ωB97M-V//ωB97X-D3(BJ) run on gaseous AsBr2, name: arsenic dibromide (remark: a ground state's spin is unsure) finished: energy change on structural relaxation of the anion after vertical electron attachment = -0.18 eV
rev-vdW-DF2 run on dissociation of adsorbed CH₂CHCHCHO into adsorbed CH₂CHCHCO and H on Rh(211) finished: transition-state C–H bond length for the bond being broken = 1.60 angstrom, magnitude of the TS imaginary frequency with the slab atoms held fixed = 733 cm-1, net atomic Bader charges summed over the adsorbate in the transition state = -0.49 e, zero-point energy correction to the forward activation energy = -0.17 eV